First-principles data

compound & symmetry & case & method & remark & heat of solution ΔH_sol from the pure element [eV] \\
\hline
fct CoPt & - & dilute solid solution of rhodium & r2SCAN meta-GGA & it replaces Co; with a chemical potential of -0.1 eV for the replaced atom & 0.08 \\
Zr3RuO & Cmcm, no. 63 & dilute solid solution of zinc & r2SCAN meta-GGA & it replaces Ru; with a chemical potential of -1.31 eV for the replaced atom & -0.64 \\
MnCoP & Pnma, no. 62 & dilute solid solution of silicon & r2SCAN meta-GGA & it replaces P; with a chemical potential of -1.55 eV for the replaced atom & -0.97 \\
B2 FeCo & - & dilute solid solution of vanadium & r2SCAN meta-GGA & it replaces Fe; with a chemical potential of -0.43 eV for the replaced atom & 0.09 \\
Cr3Ge & Pm-3n & dilute La solute & r2SCAN meta-GGA & it replaces Cr; with a chemical potential of 0.0 eV for the replaced atom & 3.57 \\
Sb8Te9 & R-3m & dilute Zr solute & r2SCAN+rVV10 & it replaces Sb; with a chemical potential of -0.02 eV for the replaced atom & -1.87 \\
trinickel boride & Pnma, no. 62 & dilute oxygen-for-boron substitution & r2SCAN meta-GGA & with a chemical potential of -0.97 eV for the replaced atom & 0.12 \\
Co2Ta9S6 & P-62m, no. 189 & dilute nitrogen-for-sulfur substitution & r2SCAN meta-GGA & with a chemical potential of -2.12 eV for the replaced atom & -1.65 \\
Ti3Rh2In3 & P-62m, no. 189 & dilute solid solution of manganese & r2SCAN meta-GGA & it replaces In; with a chemical potential of -0.27 eV for the replaced atom & 0.27 \\
LiYbSb & Pnma, no. 62 & dilute solid solution of silicon & r2SCAN meta-GGA & it replaces Sb; with a chemical potential of -3.17 eV for the replaced atom & -1.82 \\
tetragonal tungsten silicide & - & dilute solid solution of arsenic & r2SCAN meta-GGA & it replaces Si; with a chemical potential of -0.46 eV for the replaced atom & 0.84 \\
YZnSn2 & P4/nmm & dilute Cu solute & r2SCAN meta-GGA & it replaces Zn; with a chemical potential of -0.14 eV for the replaced atom & -0.11 \\